crystal & case & functional & remark & result \\
\hline
substrate-free Hf$_{0.5}$Zr$_{0.5}$O$_2$ film 8 cation layers thick, cut parallel to the (110) plane of the tetragonal P42/nmc crystal & 2 O replaced (2 F for each) per 26 Å² surface cell per side, layer-by-layer Hf/Zr ordering, indices of the 3.6 × 3.6 × 5.2 Å bulk cell & r²SCAN+rVV10 & not checked against measurements; it may have no barrier to the lower form; only metastable & mean bond length of F bound to 2 cations (at the face with the higher vacuum level) 2.11 Å; mean Bader charge of F bound to 2 cations (at the face with the higher vacuum level) -0.74 e; mean bond length of O bound to 3 cations (at the face with the higher vacuum level) 2.10 Å; mean Bader charge of O bound to 3 cations (at the face with the higher vacuum level) -1.32 e \\
a free-standing (001) film of 8 cation layers cut from polar orthorhombic (Pca21) ZrO2 & polar axis c, with 1 × (F⁻ added on the positive face and O replaced by F on the negative face) per 27 Å² cell & r²SCAN+rVV10 & not checked against measurements & mean bond length of F bound to 2 cations (at the polarization's negative face) 2.15 Å; mean Bader charge of F bound to 2 cations (at the polarization's negative face) -0.77 e; mean bond length of O bound to 2 cations (at the polarization's negative face) 1.99 Å; mean Bader charge of O bound to 2 cations (at the polarization's negative face) -1.20 e; mean bond length of O bound to 3 cations (at the polarization's negative face) 2.18 Å; mean Bader charge of O bound to 3 cations (at the polarization's negative face) -1.35 e \\
isolated HfO$_2$(101) slab of 6 cation layers cleaved from the bulk polar orthorhombic Pmn21 phase & per 26 Å² surface cell, 1 O replaced with F on the negative polar face and as many F⁻ added to the positive one, axes of the 3.4 × 5.1 × 3.8 Å cell & r²SCAN+rVV10 & not checked against measurements; it may have no barrier to the lower form; only metastable & mean bond length of F bound to 2 cations (at the polarization's negative face) 2.13 Å; mean Bader charge of F bound to 2 cations (at the polarization's negative face) -0.76 e; mean bond length of O bound to 2 cations (at the polarization's negative face) 1.98 Å; mean Bader charge of O bound to 2 cations (at the polarization's negative face) -1.20 e; mean bond length of O bound to 3 cations (at the polarization's negative face) 2.16 Å; mean Bader charge of O bound to 3 cations (at the polarization's negative face) -1.35 e \\